Q: What does rev-vdW-DF2 give for Ti(N(CH3)2)2Cl2 adsorbed on Si-terminated C54-TiSi2(111) precovered with 5.1 I per nm² (surface cell area 1.36 nm²)?
A: The total net Bader charge summed over the adsorbate atoms is -0.05 e, the ΔWF on adsorption is -0.21 eV and the top harmonic vibrational frequency of the adsorbed species is 3033 cm^-1.

Q: What does rev-vdW-DF2 give for SiF3* on Ir(100)?
A: The total net Bader charge summed over the adsorbate atoms is 0.30 e, the adsorption-induced work function change at a coverage of one adsorbate per 1.19 nm² is 0.52 eV and the top harmonic vibrational frequency of the adsorbed species is 874 cm^-1.

Q: What does rev-vdW-DF2 give for CH3O adsorbed on the (211) face of rhodium with an existing adlayer of 1.7 acac/nm² (1.78 nm² cell, acac: acetylacetonate)?
A: The total net Bader charge summed over the adsorbate atoms is -0.42 e, the ΔWF on adsorption is -0.06 eV and the top harmonic vibrational frequency of the adsorbed species is 2975 cm^-1.

Q: What does rev-vdW-DF2 give for adsorbed Mo atom on the Si-terminated (110) surface of Mo3Si carrying 11.8 preadsorbed Si per nm² (surface cell area 1.35 nm²) (remark: the surface itself rearranges)?
A: The total net Bader charge summed over the adsorbate atoms is 0.23 e, the ΔWF on adsorption is 0.00 eV and the top harmonic vibrational frequency of the adsorbed species is 209 cm^-1.

Task: estimate the r2SCAN+rVV10 result for IPA adsorbed on bare Cu(100) (molecular adsorbate, areal density 0.99 nm⁻²).
Answer: q_ads (Bader, net) 0.00 e and adsorbate-induced work-function shift, Δφ -1.06 eV

Q: What does rev-vdW-DF2 give for SiH2Cl on CH3O-covered, Si-terminated TaSi2(10-12) (CH3O coverage 7.9 nm⁻²) (surface cell area 1.53 nm²) (remark: the surface itself rearranges; the layer rearranges into a lower form than its reference; the layer has a lower arrangement that the search missed; the search may have missed a lower arrangement of the layer; may include a further rebuilding of the surface)?
A: The total net Bader charge summed over the adsorbate atoms is -0.56 e, the ΔWF on adsorption is 0.26 eV and the top harmonic vibrational frequency of the adsorbed species is 2246 cm^-1.

Q: What does r2SCAN+rVV10 give for CoCp2 adsorbed on W(110), with half a layer of O in threefold hollows (2×1) (coverage 0.88 per nm², intact)?
A: The q_ads (Bader, net) is 0.51 e, the adsorbate-induced work-function shift, Δφ is -2.21 eV and the adsorbate spin magnetic moment from Hirshfeld partitioning (absolute value) is 0.31 μ_B.

Task: estimate the rev-vdW-DF2 result for SiH3SiHSiH3 adsorbed on Si-terminated IrSi(011) (axes b < a < c) precovered with 4.4 PF3 per nm² (1.57 nm² cell) (remark: an adsorbate has partly split).
Answer: total net Bader charge summed over the adsorbate atoms 0.64 e, ΔWF on adsorption -0.31 eV and top harmonic vibrational frequency of the adsorbed species 2235 cm^-1

Task: estimate the rev-vdW-DF2 result for NH3 adsorbed on the (110) face of molybdenum with an existing adlayer of 1.7 acac/nm² (1.75 nm² cell, acac: acetylacetonate) (remark: the search may have missed a lower arrangement of the layer).
Answer: total net Bader charge summed over the adsorbate atoms 0.07 e, ΔWF on adsorption -0.28 eV and top harmonic vibrational frequency of the adsorbed species 3433 cm^-1

Task: estimate the rev-vdW-DF2 result for CHCHCHCHC* on Si-terminated HfSi(210) (cell axes b < c < a).
Answer: total net Bader charge summed over the adsorbate atoms -2.64 e, adsorption-induced work function change at a coverage of one adsorbate per 1.07 nm² -0.18 eV and top harmonic vibrational frequency of the adsorbed species 3060 cm^-1

Task: estimate the r2SCAN+rVV10 result for Hf(NMe2)4 adsorbed on GaN(0001), with H on three in four of the top Ga atoms (molecular adsorbate, areal density 0.95 nm⁻²) (remark: the slab has an unscreened polarization field; a bond of the surface opens).
Answer: q_ads (Bader, net) 0.19 e and shift in the local vacuum level above the surface upon adsorption -1.90 eV

Task: estimate the r2SCAN+rVV10 result for MoCl5 adsorbed on Cl-terminated Si(111), with one Cl on each top Si atom (molecular adsorbate, areal density 0.87 nm⁻²) (remark: the gap nearly closes, so it's sensitive to the cell and method).
Answer: q_ads (Bader, net) 0.00 e, shift in the local vacuum level above the surface upon adsorption -0.16 eV and adsorbate spin magnetic moment from Hirshfeld partitioning (absolute value) 1.00 μ_B

Task: estimate the rev-vdW-DF2 result for Si2H6 adsorbed on Ni/Si-terminated NiSi(111) precovered with 6.9 Cl per nm² (1.16 nm² cell).
Answer: total net Bader charge summed over the adsorbate atoms 0.16 e, ΔWF on adsorption -0.42 eV and top harmonic vibrational frequency of the adsorbed species 2191 cm^-1

Q: What does rev-vdW-DF2 give for adsorbed CH3NCCH on θ-CuAl2(101) with mixed Al/Cu termination?
A: The total net Bader charge summed over the adsorbate atoms is -2.35 e, the adsorption-induced work function change at a coverage of one adsorbate per 1.41 nm² is -0.41 eV and the top harmonic vibrational frequency of the adsorbed species is 3018 cm^-1.

Task: estimate the r2SCAN+rVV10 result for CoCp(CO)2 adsorbed on bare rutile TiO2(110) (coverage 0.87 per nm², intact).
Answer: q_ads (Bader, net) 0.06 e and shift in the local vacuum level above the surface upon adsorption -0.96 eV

Task: estimate the rev-vdW-DF2 result for Mo((CH3)3CN)2(N(CH3)2) adsorbed on Si-terminated Mo5Si3(110).
Answer: total net Bader charge summed over the adsorbate atoms -0.77 e, adsorption-induced work function change at a coverage of one adsorbate per 1.68 nm² -1.13 eV and top harmonic vibrational frequency of the adsorbed species 3095 cm^-1

Task: estimate the rev-vdW-DF2 result for Al(CH3)2Cl_ad on the NiAl(110) facet terminated by both Al and Ni and already bearing CH2CHCH2 at a surface density of 3.2 nm⁻² (surface cell area 0.94 nm²).
Answer: total net Bader charge summed over the adsorbate atoms -0.10 e, ΔWF on adsorption 0.46 eV and top harmonic vibrational frequency of the adsorbed species 3018 cm^-1

Q: What does rev-vdW-DF2 give for adsorbed NH3 on Ru(0001) with preadsorbed O at 13.8 atoms/nm² (surface cell area 1.02 nm²)?
A: The total net Bader charge summed over the adsorbate atoms is 0.26 e, the ΔWF on adsorption is -1.07 eV and the top harmonic vibrational frequency of the adsorbed species is 3435 cm^-1.

Task: estimate the rev-vdW-DF2 result for NO adsorbed on Si-terminated CoSi2(111) precovered with 5.4 N per nm² (1.12 nm² cell) (remark: the surface itself rearranges; the layer rearranges into a higher form than its reference, and a lower one may exist; the layer has a lower arrangement that the search missed; may include a further rebuilding of the surface; the layer is metastable).
Answer: total net Bader charge summed over the adsorbate atoms -2.14 e, ΔWF on adsorption 0.01 eV and top harmonic vibrational frequency of the adsorbed species 796 cm^-1

Task: estimate the rev-vdW-DF2 result for Si3H8 adsorbed on the Co/Si-terminated (100) surface of CoSi at an acetylacetonate precoverage of 2.6 nm⁻² (1.56 nm² cell, acac: acetylacetonate) (remark: an adsorbate has partly split; it may split as it lands).
Answer: total net Bader charge summed over the adsorbate atoms -0.17 e, ΔWF on adsorption -0.45 eV and top harmonic vibrational frequency of the adsorbed species 2153 cm^-1

Q: What does rev-vdW-DF2 give for CH3 adsorbed on Ni-terminated δ-Ni2Si(100) (axes b < a < c) precovered with 22.9 Ni per nm² (surface cell area 1.05 nm²)?
A: The total net Bader charge summed over the adsorbate atoms is -0.23 e, the ΔWF on adsorption is -0.19 eV and the top harmonic vibrational frequency of the adsorbed species is 3014 cm^-1.

Q: What does r2SCAN+rVV10 give for W(CO)6 on non-crystalline Al2O3 with 7.2 F per nm² (molecular adsorbate, areal density 0.90 nm⁻²) (remark: one small patch, and a learned potential made the glass; the surface is metastable, as it has a lower form)?
A: The q_ads (Bader, net) is 0.01 e and the shift in the local vacuum level above the surface upon adsorption is -0.93 eV.

Q: What does rev-vdW-DF2 give for HI adsorbed on Al/Ir-terminated IrAl(110) precovered with 4.9 I per nm² (1.02 nm² cell)?
A: The total net Bader charge summed over the adsorbate atoms is 0.12 e, the ΔWF on adsorption is -0.08 eV and the top harmonic vibrational frequency of the adsorbed species is 1464 cm^-1.

Q: What does r2SCAN+rVV10 give for AsH3 adsorbed on a free monolayer of WSe2 (coverage 0.66 per nm², intact)?
A: The q_ads (Bader, net) is 0.00 e and the shift in the local vacuum level above the surface upon adsorption is -0.04 eV.

Task: estimate the r2SCAN+rVV10 result for acetic acid adsorbed on bare Nb(110) (coverage 0.81 per nm², intact) (remark: at best metastable, as a reacted form is lower in r2SCAN+rVV10).
Answer: q_ads (Bader, net) -1.21 e and adsorbate-induced work-function shift, Δφ -0.81 eV

Task: estimate the rev-vdW-DF2 result for CH2CHCC adsorbed on Al-terminated Ni2Al3(10-11).
Answer: total net Bader charge summed over the adsorbate atoms -3.42 e, adsorption-induced work function change at a coverage of one adsorbate per 1.21 nm² 0.20 eV and top harmonic vibrational frequency of the adsorbed species 3002 cm^-1

Task: estimate the r2SCAN+rVV10 result for InMe3 adsorbed on bare monoclinic WO3(001) (molecular adsorbate, areal density 0.92 nm⁻²) (remark: partly dissociated, with a bond stretched by over 18%; at best metastable, as a reacted form is lower in r2SCAN+rVV10).
Answer: q_ads (Bader, net) 0.31 e and shift in the local vacuum level above the surface upon adsorption -1.33 eV

Task: estimate the rev-vdW-DF2 result for SiH3CH3 adsorbed on Si-terminated MnP-type RhSi(011) (axes b < a < c) precovered with 20.2 Rh per nm² (1.58 nm² cell) (remark: it may split as it lands).
Answer: total net Bader charge summed over the adsorbate atoms 0.37 e, ΔWF on adsorption -0.50 eV and top harmonic vibrational frequency of the adsorbed species 3025 cm^-1

Q: What does rev-vdW-DF2 give for WF6 adsorbed on the Cl-precovered (6.4 nm⁻²), Si-terminated (112) surface of tetragonal WSi2 (surface cell area 1.24 nm²) (remark: the surface itself rearranges; the layer has a lower arrangement that the search missed; may include a further rebuilding of the surface)?
A: The total net Bader charge summed over the adsorbate atoms is -0.13 e, the ΔWF on adsorption is 0.22 eV and the top harmonic vibrational frequency of the adsorbed species is 695 cm^-1.

Q: What does r2SCAN+rVV10 give for H2O2 adsorbed on chlorinated m-HfO2(-111) (2.3 nm⁻² terminal Cl, 6.9 nm⁻² bridging Cl) (molecular adsorbate, areal density 0.76 nm⁻²)?
A: The q_ads (Bader, net) is -0.01 e and the shift in the local vacuum level above the surface upon adsorption is -0.36 eV.

Task: estimate the r2SCAN+rVV10 result for SiMe4 adsorbed on bare In0.5Ga0.5As(110) (molecular adsorbate, areal density 0.69 nm⁻²) (remark: the alloy is an ordered stand-in).
Answer: q_ads (Bader, net) -0.02 e and shift in the local vacuum level above the surface upon adsorption -0.30 eV

Q: What does rev-vdW-DF2 give for OH on Ru/Si-terminated RuSi(110) (CsCl type) with 10.3 O/nm² precoverage (surface cell area 0.97 nm²) (remark: the surface itself rearranges; the layer rearranges into a lower form than its reference; may include a further rebuilding of the surface)?
A: The total net Bader charge summed over the adsorbate atoms is -0.77 e, the ΔWF on adsorption is -0.25 eV and the top harmonic vibrational frequency of the adsorbed species is 3610 cm^-1.